Simulation summary

crystal; space group; case; functional; remark; mh* (harmonic average over directions) [m0]
Pb2TiSnO6; P4mm, #99; (110)-plane biaxial strain: +2.4%; DFT-PBE; -; 0.643
Hf3SiO8; Immm, #71; -; DFT-r2SCAN; -; 1.713
GeSc3SbSe7; P3m1, #156; -; rev-vdW-DF2; -; 0.435
CaTiO2Se; P4/mmm, #123; -; DFT-PBE; doubtful; 1.543
Cs2MoTlF6; Fm-3m; -; PW91; doubtful; 8.697
SnCdO2; P4mm, #99; 4.5 GPa; DFT-PBE; doubtful: the gap is so narrow that the bands may be inverted; 0.475
InAlSb2; P-4m2, #115; (110)-plane biaxial strain: -1%; DFT-PBE; -; 0.090
defect chalcopyrite HgGa2Se4; I-4; -2% biaxial strain in the (110) plane; WC; -; 0.233
ZrSiO4 (zirconium orthosilicate); P4/nbm, #125; under +1.5% shear between [100] and [001]; DFT-PBE; doubtful; 1.925
LaBiAl2O6; P4/mmm; -; DFT-PBE; doubtful; 1.243
In2AlGaTe6; P1, #1; -; DFT-PBEsol; -; 0.298
WMoSTe3; P3m1, #156; -; DFT-r2SCAN; -; 1.092
K2TaNbO6; P4/mmm, #123; under +2.4% shear between [100] and [001]; r2SCAN+rVV10; doubtful; 1.618
Y2Zr2O7 (yttrium zirconate); Fd-3m, #227; (001)-plane biaxial strain: -2.4%; DFT-PBEsol; doubtful; 0.808
W2Mo2S7Te; P3m1, #156; -; rev-vdW-DF2; doubtful: the gap is so narrow that the bands may be inverted; 0.980
Mg4SnSiO8; F-43m, #216; (001)-plane biaxial strain: +1.5%; PBE+D3(BJ); doubtful; 2.979